Within HISS, Te at the O position in bixbyite In2O3 (net spin 0 μB at charge +4 and 1 μB at charge +3) (remark: it has rearranged away from the named sites; one charge is never the lowest (negative U); such values missed their lab check) is found to have a vertical electron photoionization energy of the defect in charge state +3 of 2.36 eV.
Within HSE06 on r²SCAN+rVV10 geometries, Li/Si co-doped zinc-blende AlN (12.5% Li and 25% Si, as fractions of cation sites) (stress-free, one quasi-random Al30Si12Li6N48 cell) (remark: not checked against measurements) is found to have a highest occupied level relative to that of the wurtzite phase, aligned at the anions of 0.51 eV and a ΔCBM vs. wurtzite, anion alignment of -1.01 eV.